Q: What does GGA-PBEsol give for LaYPdZn (Amm2, orthorhombic) (remark: without LO-TO splitting)?
A: The top zone-centre optical mode is 164 1/cm.

Task: estimate the GGA-PBEsol result for MgGeAs2O8 (C2/m, monoclinic) (remark: without LO-TO splitting).
Answer: top zone-centre optical mode 934 1/cm

Q: What does HSE12s give for Cd3AsClI2 (Pm, monoclinic) (remark: without LO-TO splitting)?
A: The top zone-centre optical mode is 239 1/cm.

Q: What does HSE06+D3(BJ) give for H2AlBr5 (P1) (remark: without LO-TO splitting)?
A: The top zone-centre optical mode is 2455 1/cm.